DFT-HSE06 run on Sc6ReO12 in R-3, no. 148, (11-20) facet, 9.2 Å thick layer finished: E_vac − E_CBM = 1.85 eV
r2SCAN+D4 run on AgSCO3F3 in R-3, sheet, 2 layers finished: E_vac − E_CBM = 3.75 eV
HISS run on Ga6P5Sb in Cm, no. 8, (0 1 0) facet, 5.9 Å thick layer finished: E_vac − E_CBM = 4.69 eV
DFT (LDA) run on LiRhS2 in P-3m1, no. 164, (10-10) facet, 6.2 Å thick layer finished: E_vac − E_CBM = 5.64 eV
r2SCAN+rVV10 run on FeAsSe in P21/c, (010) surface, 14.5 Å film finished: E_vac − E_CBM = 4.71 eV
r2SCAN+D3(BJ)-ATM run on NaH3O2 in Pbca, no. 61, atomically thin sheet, 2L finished: E_vac − E_CBM = 0.88 eV
HSE06+D3 run on LiScI4 in C2/m, no. 12, atomically thin sheet, 2L finished: E_vac − E_CBM = 4.13 eV
DFT-r2SCAN run on BaSrTe2 in R-3m, no. 166, (11-20) facet, 9.6 Å thick layer finished: E_vac − E_CBM = 2.29 eV